{"compound": "Ag1 Bi2 O6 Ru1", "space_group": "R3, No. 146", "system": "neutral oxygen vacancy (V_O) (site 1 of 2), 30 atoms per supercell, pure elements as reference", "method": "r2SCAN", "E_f [eV]": 2.96}
{"compound": "Au1 Ga5 Te8", "space_group": "C2, No. 5", "system": "neutral gallium self-interstitial (Ga_i), 56 atoms per supercell, pure elements as reference", "method": "PBEsol", "remark": "doubtful", "E_f [eV]": 1.02}
{"compound": "Ag1 La2 Sr1", "space_group": "P4mm, No. 99", "system": "neutral strontium vacancy (V_Sr), 32 atoms per supercell, pure elements as reference", "method": "PET-OMat-S (machine-learned potential)", "E_f [eV]": 0.96}
{"compound": "AlB6N7", "space_group": "C2", "system": "neutral H interstitial, 56-atom cell, from the pure elements", "method": "r2SCAN+D3(BJ)", "remark": "doubtful: the cell isn't fully relaxed", "E_f [eV]": 4.20}